RbCd₄P₂As (R-3m, #166), +0.5% biaxial strain in the (0001) plane; PBEsol (remark: without LO-TO splitting); highest Γ-point phonon frequency: 271 cm-1
Mg₃SnS₄ (P4/mmm, #123), +3.6% shear strain between [100] and [001]; r²SCAN (remark: without LO-TO splitting); highest Γ-point phonon frequency: 317 cm-1
GaB₄P₄Sb (I-4, #82); PBEsol; average electron effective mass: 0.31 m0
Mg4STe3 (R3m); PBEsol; minimum optical phonon frequency ω_min at the Γ point (imaginary modes negative): 28.36 cm-1; mean electronic dielectric constant ε∞: 5.373; orientationally averaged refractive index in the long-wavelength limit: 2.318; double refraction (ne − no): -0.008